First-principles data

compound; space group; theory; lowest optical phonon at the zone centre (negative if imaginary) [cm⁻¹]
K2Ba2BiSb; P-4m2; PBEsol; 28.68
CaRuRhP2; I-4m2; HSE06; 133.6